crystal & space group & system & method & remark & specific surface energy [J/m^2] \\
\hline
ordered RuTe$_{1.5}$Se$_{0.5}$(100) surface & P2$_{1}$ & - & DFT-r2SCAN & - & 0.90 \\
hexagonal MoTe$_{2}$(0001) surface & - & - & r²SCAN+rVV10 & - & 0.17 \\
Ti$_{2}$V$_{2}$AlC$_{3}$(10$\bar{1}$1) surface & P6$_{3}$/mmc & - & DFT-r2SCAN & - & 2.41 \\
NaTaO2 & P63/mmc & (0001) surface & DFT-r2SCAN & - & 1.02 \\
dolomite CaMg(CO$_{3}$)$_{2}$(10$\bar{1}$4) surface & - & - & DFT-r2SCAN & - & 0.56 \\
ScGaTi$_{4}$Nb$_{2}$O$_{16}$(010) surface & P2 & - & DFT-r2SCAN & may be polar & 1.28 \\
GeF2 & P212121 & (100) surface & r²SCAN+D4 & - & 0.20 \\
Sc6Ti2O13 & Amm2 & (010) surface & DFT (LDA) & - & 1.01 \\
W5Mo & P-3m1 & (01-11) surface & r²SCAN+rVV10 & - & 4.11 \\
GaGeSiP(11$\bar{2}$0) surface & R3m & - & DFT-r2SCAN & - & 1.18 \\
CsZnF3 & P63/mmc & (11-22) surface & DFT-r2SCAN & - & 0.47 \\
Ta3W4GeSi13 & C2 & (113) surface & r²SCAN+rVV10 & - & 2.22 \\
Ca3(AsO4)2 & P21/c & (10-1) surface & DFT-r2SCAN & - & 0.69 \\
Rh$_{2}$Ge(110) surface & Fm$\bar{3}$m & - & DFT-r2SCAN & - & 1.72 \\
Nb$_{2}$Tc$_{2}$C$_{3}$(201) surface & C2/m & - & DFT-PBEsol & - & 2.16 \\
ordered Cs$_{2}$Te$_{1.5}$S$_{1.5}$(411) surface & P2$_{1}$/m & - & r²SCAN+rVV10 & - & 0.28 \\